DFT results

1. amorphous SiO2 surface bearing 4.1 OH groups per nm², reaction O-[C4H12NSi]* + Ru(acac)3 → O-Ru(acac)2* + [C4H12NSi]acac (Ru(acac)3 = tris(acetylacetonato)ruthenium) at a full inhibitor layer of bis(dimethylamino)dimethylsilane (bound by SiMe2(NMe2)2 + H* → SiC4H12N* + C2H7N; 2.1 per nm²), less one molecule per cell,, 1.45 nm² surface unit cell: r²SCAN+rVV10 (remark: one patch of a glass that a learned potential made; the reference layer relaxed to a lower form; the slab has a lower form) Bader charge of the reacting Si atom at the transition state 3.12 e, Bader charge of the reacting Ru atom at the transition state 1.67 e
2. amorphous Si3N4 with 4.3 NH2 and 4.3 NH per nm², reaction MoCl5 → MoCl5* (in which the surface's Si-N bond parts), 1.16 nm² cell: r²SCAN+rVV10 (remark: one patch of a glass that a learned potential made; the slab has a lower form) Bader charge of the reacting Si atom at the transition state 3.08 e, Bader charge of the reacting N atom at the transition state -1.67 e, Bader charge of the reacting Mo atom at the transition state 2.13 e, Bader charge of the reacting Cl atom at the transition state -0.68 e